Formula; Symmetry; Functional; ΔEf [eV atom⁻¹]
SnSiC₃; R3̄m, No. 166; rVV10; 0.80